Br8 Li2 Pu1 Sr1 (P-1)
functional: r2SCAN+rVV10
V/N: 31.7 Å³ per atom

Y4Ni2InSn4 (C2/m)
functional: r2SCAN meta-GGA
V/N: 23.1 Å³ per atom

Ge1 Sn2 Sr6 (P-62m)
functional: r2SCAN meta-GGA
V/N: 36.9 Å³ per atom

La2 Sr1 Zn6 (P6/mmm)
functional: r2SCAN meta-GGA
V/N: 23.3 Å³ per atom